DFT results

Crystal; Symmetry; Theory; Result
Pt₇Rh₄Ta; P-1; r2SCAN; "mean Bader basin volume (Ta) 11.4 Å³; mean Bader basin volume (Rh) 13.9 Å³; mean Bader basin volume (Pt) 16.0 Å³"
SnZnSr₂N; P2₁/m; r2SCAN+rVV10; "mean Bader basin volume (Sr) 20.2 Å³; mean Bader basin volume (Zn) 20.9 Å³; mean Bader basin volume (Sn) 45.3 Å³; mean Bader basin volume (N) 19.1 Å³"
CsKSnS3; C2/m; r2SCAN+rVV10; "mean Bader basin volume (Cs) 39.1 Å³; mean Bader basin volume (K) 22.5 Å³; mean Bader basin volume (Sn) 18.7 Å³; mean Bader basin volume (S) 38.0 Å³"
CrNaRb₂Cl₆; Fm-3m; r2SCAN+U+rVV10; "mean Bader basin volume (Rb) 27.7 Å³; mean Bader basin volume (Na) 8.4 Å³; mean Bader basin volume (Cr) 9.0 Å³; mean Bader basin volume (Cl) 30.2 Å³"
Nb₂TiO₆; C2; r2SCAN+U; "mean Bader basin volume (Ti) 7.9 Å³; mean Bader basin volume (Nb) 9.7 Å³; mean Bader basin volume (O) 12.4 Å³"
Pt₄Co₅; I4/mmm; r2SCAN; "mean Bader basin volume (Co) 10.3 Å³; mean Bader basin volume (Pt) 16.6 Å³"
Al₄AuPtSr₂; Amm2; r2SCAN; "mean Bader basin volume (Sr) 20.4 Å³; mean Bader basin volume (Pt) 39.7 Å³; mean Bader basin volume (Au) 37.9 Å³; mean Bader basin volume (Al) 15.8 Å³"
In₂PdRh₂Sc₅; P4/mbm; r2SCAN; "mean Bader basin volume (Sc) 12.0 Å³; mean Bader basin volume (Rh) 25.7 Å³; mean Bader basin volume (Pd) 30.2 Å³; mean Bader basin volume (In) 30.2 Å³"
ZrY₄Sb₅; I4/mmm; r2SCAN+rVV10; "mean Bader basin volume (Y) 16.5 Å³; mean Bader basin volume (Zr) 17.5 Å³; mean Bader basin volume (Sb) 40.1 Å³"
HgCu₂SiSe₃S; Cm; r2SCAN; "mean Bader basin volume (Cu) 14.8 Å³; mean Bader basin volume (Hg) 25.1 Å³; mean Bader basin volume (Si) 8.6 Å³; mean Bader basin volume (Se) 28.2 Å³; mean Bader basin volume (S) 25.1 Å³"
PtScAs; F-43m; r2SCAN; "mean Bader basin volume (Sc) 10.8 Å³; mean Bader basin volume (Pt) 24.3 Å³; mean Bader basin volume (As) 22.5 Å³"
Y₂C; P-3m1; r2SCAN+rVV10; "mean Bader basin volume (Y) 23.6 Å³; mean Bader basin volume (C) 21.2 Å³"
C₇H₃NO₆U; P2₁2₁2₁; r2SCAN+rVV10; "mean Bader basin volume (U) 14.8 Å³; mean Bader basin volume (C) 9.0 Å³; mean Bader basin volume (O) 16.8 Å³; mean Bader basin volume (N) 12.8 Å³; mean Bader basin volume (H) 6.2 Å³"
Al₃PdNi₂; P4/mmm; r2SCAN; "mean Bader basin volume (Ni) 18.0 Å³; mean Bader basin volume (Pd) 20.9 Å³; mean Bader basin volume (Al) 6.2 Å³"
NiSb2O6; P321; r2SCAN+U; "mean Bader basin volume (Ni) 8.2 Å³; mean Bader basin volume (Sb) 9.0 Å³; mean Bader basin volume (O) 11.8 Å³"
U₂Sr₂O₇; Imma; r2SCAN+U; "mean Bader basin volume (Sr) 17.9 Å³; mean Bader basin volume (U) 15.6 Å³; mean Bader basin volume (O) 15.8 Å³"
Rh₂Y₂Si₃; Cmcm; r2SCAN; "mean Bader basin volume (Y) 14.5 Å³; mean Bader basin volume (Rh) 19.3 Å³; mean Bader basin volume (Si) 18.4 Å³"
In₃La₁₀As₃; P-62m; r2SCAN; "mean Bader basin volume (La) 28.2 Å³; mean Bader basin volume (In) 39.6 Å³; mean Bader basin volume (As) 34.7 Å³"
Pt₃Ti₂Mg₂; R3m; r2SCAN; "mean Bader basin volume (Mg) 5.5 Å³; mean Bader basin volume (Ti) 10.7 Å³; mean Bader basin volume (Pt) 28.6 Å³"
AlPt₂Si; P2₁/m; r2SCAN; "mean Bader basin volume (Pt) 23.8 Å³; mean Bader basin volume (Al) 6.6 Å³; mean Bader basin volume (Si) 10.3 Å³"
Cs₂PtI₆O₁₈; R-3; r2SCAN; "mean Bader basin volume (Cs) 32.4 Å³; mean Bader basin volume (Pt) 12.4 Å³; mean Bader basin volume (I) 17.3 Å³; mean Bader basin volume (O) 15.6 Å³"
Sr2Zn4GaSn3; P-4m2; r2SCAN; "mean Bader basin volume (Sr) 20.2 Å³; mean Bader basin volume (Zn) 19.3 Å³; mean Bader basin volume (Ga) 23.3 Å³; mean Bader basin volume (Sn) 30.4 Å³"
CrSi2-type Sn₂Hf; -; r2SCAN; "mean Bader basin volume (Hf) 16.9 Å³; mean Bader basin volume (Sn) 25.0 Å³"
Co₂Yb₂SiC; Immm; r2SCAN; "mean Bader basin volume (Yb) 16.1 Å³; mean Bader basin volume (Co) 16.2 Å³; mean Bader basin volume (Si) 19.8 Å³; mean Bader basin volume (C) 13.0 Å³"
CdF2·2H2O; C2/m; r2SCAN+rVV10; "mean Bader basin volume (Cd) 14.2 Å³; mean Bader basin volume (O) 17.7 Å³; mean Bader basin volume (H) 1.6 Å³; mean Bader basin volume (F) 14.9 Å³"
CePb₃Na₂Se₆; C2/m; r2SCAN+rVV10; "mean Bader basin volume (Na) 9.6 Å³; mean Bader basin volume (Pb) 25.5 Å³; mean Bader basin volume (Ce) 19.9 Å³; mean Bader basin volume (Se) 35.6 Å³"
AcTeBr; Pnma; r2SCAN+rVV10; "mean Bader basin volume (Ac) 25.4 Å³; mean Bader basin volume (Te) 42.9 Å³; mean Bader basin volume (Br) 30.1 Å³"
TiCl3; C2/m; r2SCAN+U+rVV10; "mean Bader basin volume (Ti) 9.5 Å³; mean Bader basin volume (Cl) 29.0 Å³"
AgIrSr₂N; P4/mmm; r2SCAN; "mean Bader basin volume (Sr) 18.9 Å³; mean Bader basin volume (Ir) 28.4 Å³; mean Bader basin volume (Ag) 33.0 Å³; mean Bader basin volume (N) 12.5 Å³"
Y5Al2Sn; I4/mcm; r2SCAN; "mean Bader basin volume (Y) 20.3 Å³; mean Bader basin volume (Al) 35.3 Å³; mean Bader basin volume (Sn) 46.1 Å³"
BaDy2CuO5; Pnma; r2SCAN+U; "mean Bader basin volume (Ba) 22.6 Å³; mean Bader basin volume (Dy) 12.9 Å³; mean Bader basin volume (Cu) 9.7 Å³; mean Bader basin volume (O) 12.9 Å³"
La2YScS4; P2/m; r2SCAN; "mean Bader basin volume (La) 22.9 Å³; mean Bader basin volume (Y) 14.8 Å³; mean Bader basin volume (Sc) 11.3 Å³; mean Bader basin volume (S) 26.7 Å³"